According to PBEsol ΔSCF on HSE06 geometries, an In atom (bonded to 5 O at 2.00 to 2.34 Å; 3.4 Å from the defect's centre; 0.6 Å into the amorphous SiO2 from the interface) at an O vacancy (charge +2; 1.3 Å into the amorphous InGaZnO4 from the interface) in a stack of all-amorphous SiO<sub>2</sub>-on-InGaZnO<sub>4</sub> stack (remark: atoms' shifts narrowly missed their lab check; one small model of the interface; includes a wider rearrangement of the stack; atoms move off their sites; includes this model's interface dipole; not converged with the cell's size) has an indium 3d binding energy minus its average over the interior of the amorphous InGaZnO<sub>4</sub> lacking the defect of 1.30 eV and an In 3d binding energy shift due to initial-state effects, relative to the line averaged over the interior of the amorphous InGaZnO<sub>4</sub> before the defect is introduced of 1.06 eV.

At the rev-vdW-DF2 level, SiI<sub>2</sub>N(CH<sub>3</sub>)<sub>2</sub>* dissociation to N(CH<sub>3</sub>)<sub>2</sub>* and SiI<sub>2</sub>* on the silicon-terminated hexagonal MoSi<sub>2</sub>(10-11) surface (remark: not checked against measurements; the surface itself rearranges) shows an energy change of the surface reaction, each species adsorbed on its own of -0.39 eV.

At the PBE0-D3(BJ)//ωB97X-D3(BJ) level, vapor-phase N<sub>2</sub>H<sub>4</sub> addition to MoO<sub>2</sub>Br<sub>2</sub> producing MoO(NH<sub>2</sub>NH)(OH)Br<sub>2</sub> (remark: not checked against measurements) shows an enthalpy barrier at 298 K with respect to the free reactants on the singlet potential energy surface of 46.1 kJ/mol.

According to optB88-vdW//rev-vdW-DF2, SiHCH3(ads) → SiCH3(ads) + H(ads) on Si-terminated PtSi(011) (axes b < a < c) (remark: not checked against measurements) has an energy change of the surface reaction, each species adsorbed on its own of -0.45 eV.

According to scalar-relativistic r²SCAN, the B–Hf pair (neutral atoms, isolated) (lowest electronic state identified) has a highest occupied one-electron energy level at an internuclear separation of 1.6 Å of -4.35 eV and a highest occupied one-electron energy level at an internuclear separation of 1.8 Å of -4.21 eV.

At the transition-state theory with Eckart tunneling on r²SCAN-D4//ωB97X-D3(BJ) level, the gas-phase reaction Ru(dmpd)2 + Si(OH)4 → Ru(OSi(OH)3)(dmpd) + Hdmpd (second reactant: a molecular model of a silanol, in a model with no Si-H; surface modeled: silica; Hdmpd: 2,4-dimethyl-1,3-pentadiene, dmpd: 2,4-dimethylpentadienyl) (remark: not checked against measurements; part of the path wasn't followed, so the barrier may be higher) shows a log10 rate constant (cm3 molecule-1 s-1, 100 °C, high-P limit) of -22.1, a log10 rate constant (cm3 molecule-1 s-1, 200 °C, high-P limit) of -19.4, a log10 rate constant (cm3 molecule-1 s-1, 300 °C, high-P limit) of -18.6 and a log10 rate constant (cm3 molecule-1 s-1, 400 °C, high-P limit) of -18.1.

According to scalar-relativistic r²SCAN, the Y–W pair (neutral atoms, isolated) (screened-to-unscreened ratio of the internuclear potential, for the lowest state found) (remark: not checked against measurements) has a screening function Φ(R = 0.35 Å) of 0.0820, a screening function Φ(R = 0.4 Å) of 0.0644, a screening function Φ(R = 0.45 Å) of 0.0509, a screening function Φ(R = 0.5 Å) of 0.0401, a screening function Φ(R = 0.6 Å) of 0.0252 and a screening function Φ(R = 0.7 Å) of 0.0167.

At the scalar-relativistic MP2 level, an isolated pair of neutral S and Cr atoms (lowest electronic state found, relative to the separate atoms) (remark: not checked against measurements) shows a pair potential V(r) at r = 0.2 Å of 7414.5 eV, a pair potential V(r) at r = 0.25 Å of 4752.8 eV, a pair potential V(r) at r = 0.3 Å of 3121.0 eV, a pair potential V(r) at r = 0.35 Å of 2119.8 eV, a pair potential V(r) at r = 0.4 Å of 1496.1 eV and a pair potential V(r) at r = 0.45 Å of 1083.6 eV.

At the harmonic transition-state theory on rev-vdW-DF2 level, the reaction (CH3)3CNH* → (CH3)3CN* + H* on N-terminated ε-TaN(10-11) (remark: this method missed its lab check on barriers) shows a log10 of the rate constant of the forward reaction in s⁻¹ at 200 °C of 6.6, a log10 of the rate constant of the forward reaction in s⁻¹ at 300 °C of 7.7, a log10 of the rate constant of the forward reaction in s⁻¹ at 400 °C of 8.5 and a log10 of the reverse rate constant in s⁻¹ at 300 °C, per site at unit coverages of -1.3.

According to rev-vdW-DF2, Nb_W in free-standing monolayer 2H-WS<sub>2</sub> (remark: such values missed their lab check) has a charge-state transition level (0/1−) referenced to the VBM of 0.48 eV, a charge-state transition level (0/1−) under the CBM of 1.38 eV and a (0/-1) transition level referenced to vacuum of -5.45 eV.

According to ωB97M-V//PBE0-D3(BJ), the gas-phase reaction Al(N(CH3)2)2(acac) → Al(CH3C(O)CHC(CH2)O)(N(CH3)2) + HN(CH3)2 (acac: acetylacetonate) (remark: this method missed its lab check on main-group barriers; the saddle lies below the separated products) has a ΔH‡(298 K), single step of 126.2 kJ/mol.

At the harmonic transition-state theory on rev-vdW-DF2 level, the step in which adsorbed RuOF<sub>4</sub> and adsorbed B react to give adsorbed RuOF<sub>3</sub> and adsorbed BF on Ru(0001) (remark: this method missed its lab check on barriers; a lower path, on which other bonds change too, may exist) shows a log10 of the forward rate constant in s⁻¹ at 200 °C, per site at unit coverages of 2.7, a log10 of the forward rate constant in s⁻¹ at 300 °C, per site at unit coverages of 4.6, a log10 of the forward rate constant in s⁻¹ at 400 °C, per site at unit coverages of 5.9 and a log10 of the reverse rate constant in s⁻¹ at 300 °C, per site at unit coverages of -11.7.

According to optB88-vdW//rev-vdW-DF2, the elementary step cyclo[CCCHCHCHCH]* → cyclo[CCCCHCHCH]* + H* over Si-terminated WSi<sub>2</sub>(112) (tetragonal phase) (remark: not checked against measurements) has an energy change of the surface reaction, each species adsorbed on its own of -0.27 eV.

According to ωB97X-D3(BJ), the gas-phase oxidative addition Ru(CH3)Cp(CO) + SiH2Cl2 → Ru(SiH2Cl)(CH3)CpCl(CO) (remark: the bond is only partly broken in the product) has a molar reaction entropy Δ<sub>r</sub>S at T = 298 K and p = 1 bar of -199.0 J/(mol K) and a ΔZPE of reaction of 13.4 kJ/mol.

At the harmonic transition-state theory on RPBE//rev-vdW-DF2 level, Al(CH<sub>3</sub>)Br<sub>2</sub>* dissociation to Al(CH<sub>3</sub>)Br* + Br* at the (110) surface of molybdenum (remark: a bond is so stretched that an adsorbate may be little more than its pieces; no saddle, as the path falls straight to the products; a reactant or product has no intact minimum; further bonds break past the saddle) shows a log10 of the reverse rate constant in s⁻¹ at 300 °C, per site at unit coverages of 5.4.

At the r2SCAN level, an O atom (bonded to 2 In and 1 Ga; 3.58 Å from the defect) at interstitial H (charge -1; as a hydroxyl; nearest metals Ga at 2.5 Å, Ga at 2.7 Å, In at 2.8 Å, Ga at 3.2 Å and Zn at 3.2 Å) in amorphous InGaZnO<sub>4</sub> (a-InGaZnO<sub>4</sub>) (remark: not checked against measurements; a learned potential made the glass; it may ionize in a larger cell; metals trap two of the electrons, and in HSE06 such forms are almost never as stable as charge +1; includes a lasting rearrangement of the glass; without the cell's charged background, about 0.2 eV higher per unit of positive charge; with the core hole its sign may differ) shows an O 1s binding energy shift in the initial-state approximation, relative to the O mean in the pristine film of -0.38 eV and a ΔE<sub>B</sub>(O 1s, initial state) with respect to the same site in the defect-free cell of -0.02 eV.

According to HSE06, interstitial Y (Y<sub>i</sub>) in Si (charge +2, spin 1/2, about C3v symmetry, nucleus: Si with 4 Si at 2.35 to 2.36 Å, 6.11 Å from the atom with the most spin, mean of 6 alike) (remark: the isotropic part lacks core polarization) has a Si-29 contact hyperfine constant of -8.86 MHz and a ²⁹Si anisotropic hyperfine parameter b (with A∥ = a + 2b) of -0.45 MHz.

According to rev-vdW-DF2//r²SCAN+rVV10, the reaction Sb (adatom) + As (top layer) → Sb (top layer) + As (adatom) (incorporation of an adatom) on unpassivated clean AlAs(110) surface (1.36 nm² simulation cell) (remark: not checked against measurements) has an E<sub>inc</sub> (negative = favorable) of 0.52 eV.

According to RPBE ΔSCF on r²SCAN+rVV10 geometries, a C atom (bonded to 2 H, C and S) of intact adsorbed BuSH on clean TiN(100) (areal coverage of 0.86 per square nanometer) (remark: not checked against measurements; the hole is probably overscreened in this small cell) has a core-level C 1s binding-energy shift (relative to C bonded to 2 H, C and S in gaseous BuSH, after adding the adsorbate-free surface's work function) of -2.20 eV.

According to PBEsol, interstitial H at a Σ11 (113)[1-10] symmetric tilt grain boundary in C1-structured CoSi<sub>2</sub> (Γ = 1/0.94 atoms/nm²) (remark: not checked against measurements; the fracture surfaces are metastable) has a Rice-Wang change in work of separation per solute atom, solute left in its as-cleaved position (negative if embrittling) of -0.74 eV.

According to r²SCAN+rVV10, (010)-oriented α-phase MoO<sub>3</sub> (initially adsorbate-free) with 2 F substituted per O removed, at 0.8 O removed per nm² (in-plane supercell area: 1.29 nm2) (remark: the slab may be too thin) has a vacuum-referenced VBM of the slab's upper half of -9.03 eV and a vacuum-referenced CBM projected on the upper half of the slab of -6.51 eV.

According to PBEsol + Landauer transport, substitutional S (Ni site) at the (110) twin boundary of NiSi in the MnP structure (1.47 at/nm² of solute) (remark: the same calculation in r2SCAN missed its lab check on pure metals' clean boundaries; may not be converged) has an additional specific resistance due to the solute of 0.37 fΩ m², an ASR (area-specific resistance) of 1.52 fΩ m², a mean probability of electron backscattering at the interface of 48.4 % and a Landauer conductance divided by cross-sectional area of 0.3183 ×10¹⁵ S/m².

At the r2SCAN level, Pt interstitial migration in ordered Hf<sub>0.5</sub>Zr<sub>0.5</sub>O<sub>2</sub> [No. 7] (an ordered alloy, path: the lowest for long-range travel along one line, charge 0) (remark: a rival form or path lies close; not checked against measurements) shows a lowest eigenvalue of the saddle-point elastic dipole tensor relative to the orientation-averaged ground state (positive for lattice expansion) of -12.9 eV, an intermediate principal value of the saddle-point elastic dipole tensor relative to the orientation-averaged ground state (positive = expansive) of 0.1 eV and a largest principal value of the saddle-point elastic dipole tensor relative to the orientationally averaged ground-state dipole tensor (positive for lattice expansion) of 14.4 eV.

At the ωB97X-D3(BJ) level, the abstraction reaction BCl<sub>3</sub> + H → BCl<sub>2</sub> + HCl in the gas phase shows a reacting B-Cl bond length in reactant 1 of 1.74 angstrom, a Mayer bond order of the reacting B-Cl bond in the first reactant of 1.33 and a Hirshfeld partial charge on the B atom of the first reactant of 0.16 e.

According to r²SCAN+rVV10//rev-vdW-DF2, the reaction HCN* → CH* + N* on Si-terminated HfSi(210) (axes b < c < a) (remark: the same calculation in rev-vdW-DF2 missed its lab check) has a forward activation barrier from the adsorbed reactant of 0.84 eV and an energy of the activated complex relative to the reactant in the gas phase of -1.10 eV.

At the scalar-relativistic PBE0 level, the B–O pair (neutral atoms, isolated) (lowest state found, referenced to the free atoms) (remark: not checked against measurements) shows a pair potential V(r) at r = 0.6 Å of 67.11 eV, a pair potential V(r) at r = 0.7 Å of 30.46 eV, a pair potential V(r) at r = 0.8 Å of 10.27 eV, a pair potential V(r) at r = 0.9 Å of -0.415 eV and a pair potential V(r) at r = 1 Å of -5.696 eV.

According to RPBE on r²SCAN+rVV10 geometries, single In atom on freestanding graphene with an alternating N/O-substituted divacancy of 4 rim atoms (remark: the same calculation in r2SCAN+rVV10 missed its lab check) has an E<sub>sheet</sub> + E<sub>free</sub> atom − E<sub>sheet</sub>+atom at the most stable site of 1.63 eV, an E<sub>TS</sub> − E<sub>free</sub> atom for penetration through the sheet of 0.47 eV, an energy of the lowest-energy site referenced to the adatom on the pristine sheet of -1.27 eV and an energy of the penetration transition state referenced to the adatom on the pristine sheet of 0.84 eV.

At the a collision-limit estimate on ωB97M(2)//PBE0-D3(BJ) with Lindemann falloff level, the gas-phase reaction Mo(CH2CHCHCH2)3 → Mo(CH2CHCHCH2)2 + CH2CHCHCH2 (remark: not checked against measurements; far from the other functionals; a ground state's spin is unsure; the products need a change of spin) shows a decadic logarithm of the maximum rate coefficient in s⁻¹ at 300 °C in 100 Pa of N<sub>2</sub> of 2.9.

At the PBEsol on HSE06 geometries level, interstitial Fe (Fe<sub>i</sub>) in corundum (Al<sub>2</sub>O<sub>3</sub>) (charge +3, spin 1/2, about Ci symmetry, nucleus: Al with 6 O at 1.80 to 2.10 Å, 2.85 Å from the atom with the most spin, mean of 2 alike, the higher in isotropic coupling's size of 2 such) (remark: the isotropic part lacks core polarization) shows an a<sub>iso</sub>(²⁷Al) of 9.51 MHz and a ²⁷Al anisotropic hyperfine constant b (A∥ = a + 2b) of 1.42 MHz.

According to rev-vdW-DF2, the band of the bend of OH bonded to three Zn (the higher in wavenumber of 2 such; 9 modes per cell) on hydroxylated wurtzite ZnO(0001) (5.6 bridging OH/nm²) (slab model with a cell area of 1.1 nm²) (remark: not checked against measurements; the slab has an unscreened polarization field) has an IR band intensity per simulation cell (electric field along the surface normal) of 5.3 km/mol.

At the LAK on r²SCAN geometries level, an O atom (bonded to 3 In and 1 Ga; 3.04 Å from the defect) at interstitial H (charge -1; as H on metal; nearest metals In at 1.9 Å, In at 2.3 Å, In at 2.7 Å, In at 3.2 Å and Ga at 3.4 Å) in amorphous oxide of In and Ga in the atomic ratio 1:1 (remark: such values missed their lab check; a learned potential made the glass; usually not the lowest form at this charge) shows a ¹⁷O quadrupole coupling constant (C_Q) of -1.33 MHz.

At the ωB97X-D3(BJ) level, the transition state of the gas-phase abstraction Ni(tmeda)Cl2 + CH3 → Ni(CH3N(CH3)CH2CHN(CH3)CH3)Cl2 + CH4 (doublet path; tmeda: tetramethylethylenediamine) (remark: spin-contaminated) shows an absolute value of the imaginary frequency of 1779 cm⁻¹, a sum of Hirshfeld atomic charges Σq over the fragment from reactant 1 of 0.01 e and a sum of atomic spin populations over the first reactant of 1.52.